Simulation summary

compound, space group, method, result
Ac4O4Se3, Amm2, r2SCAN + spin-orbit coupling, valence-band spin splitting 22 meV; CB spin splitting 2 meV; spin-splitting coefficient α for conduction electrons 0.17 eV Å
Rb₂CdSnCl₆, "R-3, rhombohedral", r2SCAN + spin-orbit coupling, valence-band spin splitting 0.00 meV; linear spin-splitting coefficient for holes 0.00 eV Å; CB spin splitting 0.00 meV; spin-splitting coefficient α for conduction electrons 0.00 eV Å
Sr₂Ag₂TeSeF₂, "P4mm, tetragonal", r2SCAN + spin-orbit coupling, valence-band spin splitting 0.00 meV; linear spin-splitting coefficient for holes 0.08 eV Å; CB spin splitting 0.00 meV; spin-splitting coefficient α for conduction electrons 0.07 eV Å
KTl₂AsCl₆, "R-3, rhombohedral", r2SCAN + spin-orbit coupling, valence-band spin splitting 0.00 meV; linear spin-splitting coefficient for holes 0.00 eV Å; CB spin splitting 0.00 meV; spin-splitting coefficient α for conduction electrons 0.00 eV Å
KNaHfF₆, "P-31c, trigonal", r2SCAN + spin-orbit coupling, valence-band spin splitting 0.00 meV; linear spin-splitting coefficient for holes 0.00 eV Å; CB spin splitting 0.00 meV; spin-splitting coefficient α for conduction electrons 0.00 eV Å
Mg₃MoH₆, "R-3, rhombohedral", r2SCAN + spin-orbit coupling, valence-band spin splitting 0.00 meV; linear spin-splitting coefficient for holes 0.00 eV Å; CB spin splitting 0.00 meV; spin-splitting coefficient α for conduction electrons 0.00 eV Å
AgCuAs₂O₆, "C2/c, monoclinic", r2SCAN + spin-orbit coupling, valence-band spin splitting 0.00 meV; linear spin-splitting coefficient for holes 0.00 eV Å; CB spin splitting 0.00 meV; spin-splitting coefficient α for conduction electrons 0.00 eV Å
Na₂LiI₂Br, "Cmc2₁, orthorhombic", r2SCAN + spin-orbit coupling, valence-band spin splitting 0.00 meV; CB spin splitting 0.00 meV
CuBS2, I-42d, r2SCAN + spin-orbit coupling, valence-band spin splitting 0.00 meV; CB spin splitting 0.00 meV
CsKGeS3, C2/m, r2SCAN + spin-orbit coupling, valence-band spin splitting 0.00 meV; linear spin-splitting coefficient for holes 0.00 eV Å; CB spin splitting 0.00 meV; spin-splitting coefficient α for conduction electrons 0.00 eV Å
Li₂Ti₂O₅, "C2/m, monoclinic", r2SCAN + spin-orbit coupling, valence-band spin splitting 0.00 meV; linear spin-splitting coefficient for holes 0.00 eV Å; CB spin splitting 0.00 meV; spin-splitting coefficient α for conduction electrons 0.00 eV Å
RbICl₄, "I4/mcm, tetragonal", r2SCAN + spin-orbit coupling, valence-band spin splitting 0.00 meV; linear spin-splitting coefficient for holes 0.00 eV Å; CB spin splitting 0.00 meV; spin-splitting coefficient α for conduction electrons 0.00 eV Å